DFT results

Compound & Space group & Case & Theory & Lowest optical phonon at the zone centre (negative if imaginary) [cm⁻¹] \\
\hline
Sc2YAl2N5 & No. 160 & biaxially strained by +3% in the (0001) plane, cell otherwise fixed & PBEsol & 104.6 \\